First-principles data

gaseous GaH2(NEt2), name: (diethylamido)dihydridogallium | binary-encounter-Bethe (BEB) theory on Hartree-Fock orbitals with an ωB97M-V threshold (remark: this method missed its lab check) | peak electron-impact TICS 16.6 Å²
an extra Rh atom in amorphous Ta3N5, mean over cells' lowest sites | r2SCAN+rVV10 on r2SCAN geometries (remark: not checked against measurements; a learned potential made the glass) | ε(3+/+) − Ev 0.94 eV
Q³ α-cristobalite SiO2(101) surface (4.9 SiOH nm⁻²), band of the wag of CH2 bonded to C and Ru (the higher in wavenumber of 2 such; one mode per cell) at the reacting site after the step O-H* + Ru(EtCp)(dmpd) → O-Ru(dmpd)* + EtCpH (dmpd = 2,4-dimethylpentadienyl), 1.6 nm² per periodic cell | GGA-PBEsol (remark: not checked against measurements; the product may have lower forms; rough, from few k-points) | total in-plane IR intensity per cell (both components added) 63 km/mol
SiO2 on 4H-SiC(11-20), Si vacancy (charge +2; 2.2 Å into the 4H-SiC from the interface; nearest its centre are C at 0.5 Å, C at 1.6 Å and C at 1.6 Å) in a stack | PBEsol on HSE06 geometries (remark: atoms' shifts narrowly missed their lab check; one small model of the interface; includes a wider rearrangement of the stack; atoms move off their sites) | defect-induced initial-state C 1s CLS of a single atom at 0.5 Å from the centre of the defect 4.45 eV | initial-state C 1s core-level shift (CLS) in binding energy due to the defect for a single atom at 1.6 Å from its centre (lower in value of 2 inequivalent sites there) 1.84 eV | initial-state contribution to the defect-induced C 1s binding-energy shift ΔEB of an individual atom 1.6 Å from the defect center (algebraically higher of 2 distinct shifts at that distance) 2.03 eV | defect-induced initial-state C 1s CLS of a single atom at 1.7 Å from the centre of the defect 1.95 eV | defect-induced initial-state O 1s CLS of a single atom at 2.3 Å from the centre of the defect 2.64 eV | defect-induced initial-state Si 2p CLS of a single atom at 2.9 Å from the centre of the defect 1.19 eV
the transition state of the gas-phase protolysis InCl3 + HBr → InBrCl2 + HCl, singlet path | ωB97X-D3(BJ) | length of the breaking In–Cl bond 2.46 Å | Mayer bond order for the In-Cl bond being cleaved 0.64 | length of the breaking H–Br bond 1.64 Å | Mayer bond order for the H-Br bond being cleaved 0.55 | interatomic distance R(In-Br) of the incipient bond 2.64 Å | Mayer's bond order for the nascent indium-bromine bond 0.56
O_i near the interfaces of the Hf0.5Zr0.5O2/SiO2/Si(001) stack, 0.1 Å into the amorphous Hf0.5Zr0.5O2 from interface 2, the first interface of SiO2 with Hf0.5Zr0.5O2, bonded to 1 Si + 2 Zr at charge 0, bonded to 1 Si + 2 Zr at charge -2 | HISS (remark: one site in one model; one charge is only metastable; the defect moves or rebonds away from this site; its depth differs with its charge; the same calculation in HSE06 missed its lab check) | 0/-2 CTL with respect to the VBM of Si -1.44 eV
rutile GeO2(110) fluorinated to 5.6 terminal and 5.6 bridging F/nm² and then modified by replacing 1.9 O/nm² at 2 F per O removed, 1.07 nm² slab cell | rev-vdW-DF2//r2SCAN+rVV10 (remark: a rebuilt layer, which a real surface needn't reach; sensitive to the slab's thickness) | ΔE_vac vs. the unmodified surface (referenced to the potential deep in the slab) 0.05 eV
4H-silicon carbide, Mg_Si-Ti_Si associate, 4H polytype, -2 charge state, C1 symmetry | PBEsol at r2SCAN's lattice | average distance between the defect Mg atom and 4 neighboring C atoms 2.083 Å
F diffusion along the Σ5 (001) twist grain boundary in bcc W | GGA-PBEsol (remark: the same calculation in r2SCAN missed its lab check) | activation energy for migration of interstitial F along [310] 0.81 eV | activation energy for migration of interstitial F along [-130] 0.81 eV
bare Si0.5Ge0.5(001)-2×1, band of the bend of SiH bonded to two Ge and Si (mixed with the twist of SiH2 bonded to C and Si; 3 modes per cell) at the reacting site after the step SiH3CH3(g) → SiH2CH3* + H* (at the two atoms of one dimer (bare Si and bare Si)), 2.5 nm² per periodic cell | GGA-PBEsol (remark: not checked against measurements; the product may have lower forms) | integrated IR absorption intensity per cell, polarised along the surface normal 0.2 km/mol
an extra C atom in amorphous Ti35Al15N50, in one cell, at the most stable site, with nearby atoms Al 1.91, Ti 2.04, Ti 2.07, Ti 2.14, Ti 2.32 Å away, without zero-point energy | PBEsol on rescaled r2SCAN geometries (remark: not checked against measurements; a site's energy may be too low, if the glass itself settled; a most stable site has a host atom moved to another place, and a lower one may have been missed; a learned potential made the glass) | E_sol per atom at the most stable site, diamond reference -0.32 eV
T-phase (P42/nmc) ZrO2 (101) film with 6 layers of metal ions and vacuum on both sides, indexed on a 3.6 × 3.6 × 5.2 Å cell, bare, doped with 1 N for O and 1 F for O per 45 Å² cell, dopants in the outermost cation layer | one-shot HSE06 on r2SCAN+rVV10 orbitals and geometries (remark: the same calculation in r2SCAN+rVV10 missed its lab check) | segregation energy relative to the middle of the film (negative if favorable) -0.954 eV per N
bare rhodium (111) substrate, band of the rock of CH3 bonded to two Rh (the higher in wavenumber of 2 such; one mode per cell) at the reacting site after the step AlMe3 → AlMe2* + Me*, 1.0 nm² per periodic cell | r2SCAN+rVV10 (remark: not checked against measurements; the product may have lower forms) | integrated IR absorption intensity per cell, polarised along the surface normal 0.0 km/mol
Si(100)-(2×1):H,OH with one of each on every dimer and all OH along the same edge of the row, C atom (in a molecule with no bond to the surface; bonded to 3 F and C) of intact adsorbed CF3COOH, adsorption density 0.85 nm⁻² | r2SCAN ΔSCF on r2SCAN+rVV10 geometries (remark: the surface is metastable, as it has a lower form; at best metastable, as a reacted form is lower; less sure, as electrons probably drifted into a level that the hole pulls down) | EB(C 1s) (adsorbate-free surface E_vac = 0, calibrated to one experimental line) 297.50 eV
a-InZnO (In:Zn = 1:2), O atom (neighbours Zn at 1.99 Å (which has 4 O), Zn at 2.01 Å (4 O), Zn at 2.01 Å (4 O), In at 2.08 Å (4 O); 2.63 Å from the defect) at an O vacancy (charge 0; the missing O was bonded to 2 In and 1 Zn; nearest metals In at 1.6 Å, Zn at 1.6 Å, In at 2.1 Å, Zn at 2.9 Å and Zn at 3.2 Å), broadened by 1 eV, energy scale aligned to the experimental peak of ZnO | r2SCAN with a full core hole (remark: not checked against measurements; a learned potential made the glass) | cross section at the 1st of 2 maxima in the O K-edge NEXAFS spectrum 1.00 Mb | O K-edge XAS peak cross-section (peak 2 of 2) 1.18 Mb
amorphous In-Ga-Zn oxide (In:Ga:Zn = 1:1:2), Ga atom (neighbours O at 1.90, 2.00, 2.03, 2.09 and 2.17 Å; H at 1.72 Å; nearest metal In at 2.93 Å; 1.72 Å from the defect) at interstitial H (charge -1; as H on metal; nearest metals Ga at 1.7 Å, Zn at 2.2 Å, In at 2.2 Å, Zn at 2.8 Å and In at 3.1 Å) | HSE06 ΔSCF on r2SCAN geometries (remark: not checked against measurements; a learned potential made the glass; usually not the lowest form at this charge; without the cell's charged background, about 0.2 eV higher per unit of positive charge) | ΔBE(Ga 2p) relative to the Ga mean in the defect-free film -0.12 eV
amorphous Ga-Zn oxide (Ga:Zn = 2:1), Ga atom (with a share of the trapped electrons; neighbours O at 1.93, 1.94 and 1.96 Å; nearest metal Ga at 2.58 Å; 3.93 Å from the defect) at interstitial H (charge -1; as a hydroxyl; nearest metals Ga at 2.5 Å, Zn at 2.5 Å, Zn at 2.5 Å, Ga at 3.0 Å and Ga at 3.0 Å) | LAK ΔSCF on r2SCAN geometries (remark: not checked against measurements; a learned potential made the glass; metals trap two of the electrons; includes a lasting rearrangement of the glass; without the cell's charged background, about 0.2 eV higher per unit of positive charge) | ΔBE(Ga 2p) relative to the Ga mean in the defect-free film 0.05 eV
Mo (Im-3m), Al-H pair (Al on Mo's site and interstitial H), 108-site supercell, 4.76 Å apart, sharing 1 host neighbour, H beside 4 Mo | r²SCAN | change in relaxation volume upon pair formation 0.0 Å³ | max. displacement of a matrix atom 0.12 Å | partial charge on aluminum from Bader analysis 1.06 e | d_min(Al-Mo) 2.76 Å | displacement of Al from the ideal lattice site 0.00 Å | partial charge on hydrogen from Bader analysis -0.53 e
InAlP2 (P-4m2) with Ge on 6.25% of the In sites (6.8×10²⁰ cm⁻³), ordered alloy, periodic array of neutral dopants, at the undoped r2SCAN lattice, no spin-orbit coupling | r²SCAN (remark: not checked against measurements) | theoretical mean energy of the majority-spin Ge s level in the gap above the valence band edge 1.61 eV | theoretical E − EV at the bottom of the majority-spin Ge s gap level 1.52 eV | theoretical top of the majority-spin Ge s impurity band in the band gap, measured from the valence band maximum 1.67 eV | occupancy of the majority-spin Ge s-like gap state 96 % | Ge projection of the majority-spin Ge s-like in-gap band 27 %
CuAu-I ordered In0.5Ga0.5As, Au_Ga defect, q = 0, mostly random alloy modeled by alternating In/Ga (001) layers | r²SCAN | ⟨q_Bader⟩ over 4 As atoms at 2.5 Å from the defect centre -0.47 e | ⟨q_Bader⟩ over 8 In atoms at 4.1 Å from the defect centre 0.70 e | ⟨q_Bader⟩ over 4 Ga atoms at 4.3 Å from the defect centre 0.67 e | Q_As (Bader, single atom at r = 4.9 Å from the defect centre) -0.69 e
oxygen atom transfer from the adsorbed CH(O)CHCHCHCH ring to the Ir(100) surface to leave adsorbed Cp | harmonic transition-state theory on optB88-vdW//rev-vdW-DF2 (remark: the same calculation in rev-vdW-DF2 missed its lab check on barriers) | log10 of the forward rate constant in s⁻¹ at 200 °C 7.5 | log10 of the forward rate constant in s⁻¹ at 300 °C 8.5 | log10 of the forward rate constant in s⁻¹ at 400 °C 9.2 | log₁₀(k_−1/s⁻¹), reverse step, per site with θ = 1 for each reacting adsorbate, T = 300 °C 0.3
a shorted capacitor of polar (Pca21) Hf0.5Zr0.5O2 (001) between Si-ended CoSi2(001) electrodes, 8 cation planes thick, ordered alloy, fluorite-type CoSi2 strained to fit the film, abrupt single-domain model, polarization counted from cubic fluorite, with 1/2 O removed and 1/2 F added for each outermost cation at its top interface, polarized away from the top interface, planes counted from the interface that the polarization points away from | r2SCAN+rVV10 (remark: not checked against measurements; the electrode is strained by up to 5.1%) | plane-resolved DOS at E = EF in cation plane no. 1 0.067 per eV per cation | plane-resolved DOS at E = EF in cation plane no. 2 0.0061 per eV per cation | plane-resolved DOS at E = EF in cation plane no. 3 0.00021 per eV per cation | plane-resolved DOS at E = EF in cation plane no. 4 1.5e-05 per eV per cation | plane-resolved DOS at E = EF in cation plane no. 5 2.8e-05 per eV per cation | plane-resolved DOS at E = EF in cation plane no. 6 0.00035 per eV per cation
O-deficient, N-doped tetragonal HfO2 (P42/nmc) with 3.12% N on anion sites and 1.56% compensating vacancies on O sites, clamping: polar-phase (001) plane at 0% biaxial strain, orientation: lowest in energy for this phase, cell: Hf32O61N2 | GGA-PBEsol (remark: the same calculation in r2SCAN+rVV10 missed its lab check; the tetragonal cell is distorted, and is tetragonal only on average) | total energy relative to the ferroelectric orthorhombic (Pca2_1) film 56.3 meV per formula unit
amorphous indium gallium zinc oxide with an atomic ratio of In:Ga:Zn = 1:4:1, 11 O atoms (those within 4 Å of the defect) at an O vacancy (charge +2; the missing O was bonded to 3 Ga; nearest metals Ga at 2.3 Å, Ga at 2.3 Å, Ga at 2.9 Å, Zn at 3.0 Å and Ga at 3.0 Å) | r²SCAN (remark: not checked against measurements; a learned potential made the glass; includes a lasting rearrangement of the glass; without the cell's charged background, about 0.2 eV higher per unit of positive charge) | mean initial-state O 1s core-level shift (CLS) in binding energy vs. the same atoms without the defect 0.11 eV